The reaction Ga-O + HF → Ga-F + H-O of one molecule with one Ga-O bond in amorphous-phase Ga2O3 (at one 1.78 Å bond picked for a low product, with the attacked Ga bonded to 4 O, and the leaving O to 2 Ga at an angle of 140° to the bond) was studied in r2SCAN+rVV10 (remark: this method missed its lab check on reaction energies; a learned potential made the glass; other bonds change too; the search is unsure in glasses with a metal; the molecule falls apart with no barrier; the attacked bond doesn't fully break), where its ΔG_rxn (25 °C, each gas at 1 bar) equals -1.34 eV, its ΔG_rxn (400 °C, each gas at 1 bar) equals -0.75 eV and its ΔG_rxn (900 °C, each gas at 1 bar) equals 0.02 eV.
Within r2SCAN+rVV10, the reaction Si-O + H2S → Si-SH + H-O of one molecule with one Si-O bond in methyl-terminated OSG (SiCOH) with Me/Si ≈ 0.33 (Si30C10O55H30 cell) (at one 1.6 Å bond picked as typical, with the attacked Si bonded to 4 O, and the leaving O to 2 Si at an angle of 145° to the bond) (remark: this method missed its lab check on reaction energies; the glass is a bond-switching model) is found to have a ΔG_rxn (25 °C, each gas at 1 bar) of 1.86 eV, a ΔG_rxn (400 °C, each gas at 1 bar) of 2.48 eV and a ΔG_rxn (900 °C, each gas at 1 bar) of 3.25 eV.
Within r2SCAN+rVV10, the reaction Ge-S + HCl → Ge-Cl + H-S of one molecule with one Ge-S bond in amorphous-phase GeS2 (at one 2.22 Å bond picked as typical, with the attacked Ge bonded to 4 S, and the leaving S to 2 Ge at an angle of 106° to the bond) (remark: this method missed its lab check on reaction energies; a learned potential made the glass) is found to have a ΔG_rxn (25 °C, each gas at 1 bar) of 0.63 eV, a ΔG_rxn (400 °C, each gas at 1 bar) of 1.17 eV and a ΔG_rxn (900 °C, each gas at 1 bar) of 1.86 eV.
The reaction Se-Se + H2 → Se-H + H-Se of one molecule with one Se-Se bond in amorphous GeSe2 (at one 2.41 Å bond picked for a low transition state, with the attacked Se bonded to 1 Ge and 1 Se, and the leaving Se to 1 Se and 1 Ge at an angle of 96° to the bond) was studied in r2SCAN+rVV10 (remark: this method missed its lab check on reaction energies; a learned potential made the glass; other bonds change too), where its ΔG_rxn (25 °C, each gas at 1 bar) equals 0.37 eV, its ΔG_rxn (400 °C, each gas at 1 bar) equals 0.80 eV and its ΔG_rxn (900 °C, each gas at 1 bar) equals 1.35 eV.
Within r2SCAN+rVV10, the reaction La-O + HF → La-F + H-O of one molecule with one La-O bond in amorphous La2Hf2O7 (at one 2.58 Å bond picked as typical, with the attacked La bonded to 9 O, and the leaving O to 2 Hf and 2 La at angles of 92°, 98° and 140° to the bond) (remark: this method missed its lab check on reaction energies; a learned potential made the glass; other bonds change too; the search is unsure in glasses with a metal; the molecule falls apart with no barrier; the attacked bond doesn't fully break) is found to have a ΔG_rxn (25 °C, each gas at 1 bar) of -0.35 eV, a ΔG_rxn (400 °C, each gas at 1 bar) of 0.19 eV and a ΔG_rxn (900 °C, each gas at 1 bar) of 0.90 eV.
The reaction Ta-O + HCl → Ta-Cl + H-O of one molecule with one Ta-O bond in amorphous-phase Ta2O5 (at one 2.01 Å bond picked for a low transition state, with the attacked Ta bonded to 5 O, and the leaving O to 3 Ta at angles of 100° and 141° to the bond) was studied in r2SCAN+rVV10 (remark: this method missed its lab check on reaction energies; a learned potential made the glass; the search is unsure in glasses with a metal; the attacked bond doesn't fully break), where its ΔG_rxn (25 °C, each gas at 1 bar) equals 0.68 eV, its ΔG_rxn (400 °C, each gas at 1 bar) equals 1.28 eV and its ΔG_rxn (900 °C, each gas at 1 bar) equals 2.05 eV.
Within r2SCAN+rVV10, the reaction Si-O + H2 → Si-H + H-O of one molecule with one Si-O bond in amorphous La2Si2O7 (at one 1.61 Å bond picked as typical, with the attacked Si bonded to 4 O, and the leaving O to 1 Si and 2 La at angles of 100° and 143° to the bond) (remark: this method missed its lab check on reaction energies; a learned potential made the glass; other bonds change too; the search is unsure in glasses with a metal; the attacked bond doesn't fully break) is found to have a ΔG_rxn (25 °C, each gas at 1 bar) of 1.61 eV, a ΔG_rxn (400 °C, each gas at 1 bar) of 2.10 eV and a ΔG_rxn (900 °C, each gas at 1 bar) of 2.76 eV.
The reaction Ti-O + CH3OH → Ti-OCH3 + H-O of one molecule with one Ti-O bond in amorphous-phase TiO2 (at one 1.96 Å bond picked as typical, with the attacked Ti bonded to 6 O, and the leaving O to 3 Ti at angles of 99° and 102° to the bond) was studied in r2SCAN+rVV10 (remark: this method missed its lab check on reaction energies; a learned potential made the glass; other bonds change too; the search is unsure in glasses with a metal; the attacked bond doesn't fully break), where its ΔG_rxn (25 °C, each gas at 1 bar) equals 3.21 eV, its ΔG_rxn (400 °C, each gas at 1 bar) equals 4.00 eV and its ΔG_rxn (900 °C, each gas at 1 bar) equals 5.03 eV.
The reaction Si-O + HF → Si-F + H-O of one molecule with one Si-O bond in amorphous-phase CaMgSi2O6 (at one 1.91 Å bond picked for a low product, with the attacked Si bonded to 5 O, and the leaving O to 2 Si and 1 Mg at angles of 93° and 138° to the bond) was studied in r2SCAN+rVV10 (remark: this method missed its lab check on reaction energies; a learned potential made the glass; other bonds change too; the search is unsure in glasses with a metal; the molecule splits at another bond first), where its ΔG_rxn (25 °C, each gas at 1 bar) equals -0.95 eV, its ΔG_rxn (400 °C, each gas at 1 bar) equals -0.34 eV and its ΔG_rxn (900 °C, each gas at 1 bar) equals 0.46 eV.
The reaction Se-Se + H2O → Se-OH + H-Se of one molecule with one Se-Se bond in amorphous As2Se3 (at one 2.46 Å bond picked for a low transition state, with the attacked Se bonded to 1 As and 1 Se, and the leaving Se to 1 As and 1 Se at an angle of 80° to the bond) was studied in r2SCAN+rVV10 (remark: this method missed its lab check on reaction energies; a learned potential made the glass), where its ΔG_rxn (25 °C, each gas at 1 bar) equals 1.43 eV, its ΔG_rxn (400 °C, each gas at 1 bar) equals 1.98 eV and its ΔG_rxn (900 °C, each gas at 1 bar) equals 2.66 eV.
The reaction Nb-O + HCl → Nb-Cl + H-O of one molecule with one Nb-O bond in amorphous-phase Nb2O5 (at one 1.87 Å bond picked for a low product, with the attacked Nb bonded to 5 O, and the leaving O to 2 Nb at an angle of 111° to the bond) was studied in r2SCAN+rVV10 (remark: this method missed its lab check on reaction energies; a learned potential made the glass; other bonds change too; the search is unsure in glasses with a metal; the molecule splits at another bond first; the attacked bond doesn't fully break), where its ΔG_rxn (25 °C, each gas at 1 bar) equals -0.42 eV, its ΔG_rxn (400 °C, each gas at 1 bar) equals 0.18 eV and its ΔG_rxn (900 °C, each gas at 1 bar) equals 0.94 eV.
Within r2SCAN+rVV10, the reaction Si-C + H2S → Si-SH + H-C of one molecule with one Si-C bond in organosilicate glass (SiCOH) with CH2 as a quarter of its bridges (modelled as Si32C16O48H32) (at one 1.84 Å bond picked as typical, with the attacked Si bonded to 3 O and 1 C, and the leaving C to 2 H and 2 Si at angles of 110°, 110° and 110° to the bond) (remark: this method missed its lab check on reaction energies; the glass is a bond-switching model) is found to have a ΔG_rxn (25 °C, each gas at 1 bar) of 1.32 eV, a ΔG_rxn (400 °C, each gas at 1 bar) of 1.89 eV and a ΔG_rxn (900 °C, each gas at 1 bar) of 2.61 eV.
The reaction Al-N + H2 → Al-H + H-N of one molecule with one Al-N bond in amorphous Al3O3N (at one 2.04 Å bond picked for a low transition state, with the attacked Al bonded to 1 O and 3 N, and the leaving N to 4 Al at angles of 107°, 110° and 112° to the bond) was studied in r2SCAN+rVV10 (remark: this method missed its lab check on reaction energies; a learned potential made the glass; the search is unsure in glasses with a metal), where its ΔG_rxn (25 °C, each gas at 1 bar) equals 0.91 eV, its ΔG_rxn (400 °C, each gas at 1 bar) equals 1.43 eV and its ΔG_rxn (900 °C, each gas at 1 bar) equals 2.14 eV.
Within r2SCAN+rVV10, the reaction Si-Si + CH3OH → Si-OCH3 + H-Si of one molecule with one Si-Si bond in amorphous hydrogenated silicon carbide (a-SiC:H) containing 42 at.% hydrogen (Si40C44H60 model) (at one 2.38 Å bond picked as typical, with the attacked Si bonded to 3 C and 1 Si, and the leaving Si to 3 C and 1 Si at angles of 97°, 109° and 115° to the bond) (remark: this method missed its lab check on reaction energies; the glass is a bond-switching model; other bonds change too) is found to have a ΔG_rxn (25 °C, each gas at 1 bar) of 1.34 eV, a ΔG_rxn (400 °C, each gas at 1 bar) of 2.07 eV and a ΔG_rxn (900 °C, each gas at 1 bar) of 3.00 eV.
The reaction Si-O + HF → Si-F + H-O of one molecule with one Si-O bond in amorphous Y2Si2O7 (at one 1.67 Å bond picked as typical, with the attacked Si bonded to 4 O, and the leaving O to 2 Si at an angle of 123° to the bond) was studied in r2SCAN+rVV10 (remark: this method missed its lab check on reaction energies; a learned potential made the glass; other bonds change too; the search is unsure in glasses with a metal), where its ΔG_rxn (25 °C, each gas at 1 bar) equals 0.69 eV, its ΔG_rxn (400 °C, each gas at 1 bar) equals 1.27 eV and its ΔG_rxn (900 °C, each gas at 1 bar) equals 2.01 eV.
Within r2SCAN+rVV10, the reaction Zr-O + H2 → Zr-H + H-O of one molecule with one Zr-O bond in amorphous-phase Zr2Al2O7 (at one 2.23 Å bond picked for a low transition state, with the attacked Zr bonded to 7 O, and the leaving O to 3 Zr at angles of 87° and 146° to the bond) (remark: this method missed its lab check on reaction energies; a learned potential made the glass; other bonds change too; the search is unsure in glasses with a metal) is found to have a ΔG_rxn (25 °C, each gas at 1 bar) of 1.21 eV, a ΔG_rxn (400 °C, each gas at 1 bar) of 1.74 eV and a ΔG_rxn (900 °C, each gas at 1 bar) of 2.46 eV.